Ca₄VNbO₈ (space group Cmmm, No. 65) / DFT-r2SCAN / magnetic moment per atom 0.0 μB per atom
V4Fe4CO (space group Pmmm), on the lattice of Mn4Fe4CO / DFT-PBEsol / magnetic moment per atom 0.4 μB per atom